Computed values

La5Si3 on Si(111), with segregated Al was studied in r2SCAN, where its interfacial energy per unit area (γ_int) equals -0.04 J m⁻².
AlCu on amorphous ZrO2 was studied in r2SCAN (remark: a learned potential made the glass; this method failed a lab check: effective work function on HfO₂), where its Φm,eff equals 3.696 eV.